Calculated properties

Q: What does DFT-r2SCAN give for Si2Te3S (Cm)?
A: The powder d_eff is 9.90 pm/V, the largest nonlinear optical coefficient d with fundamental and second harmonic polarised in the same direction is 15.9 pm/V and the nonlinear optical Miller delta δM is 0.070 pm/V.

Task: estimate the DFT-r2SCAN result for antifluorite Li2Se.
Answer: ΔEf -1.43 eV per atom
As measured, Li2Se (Fm-3m) has a formation enthalpy of -96 kcal/mol (298 K).